Computed values

Q: What does r²SCAN+rVV10 give for ordered Cs0.2Li0.8Cl [P-4m2, No. 115]?
A: The mass density is 2.46 g/cc, the decomposition energy (negative if stable) is 30 meV per atom and the cohesive energy E_c is 3.52 eV per atom.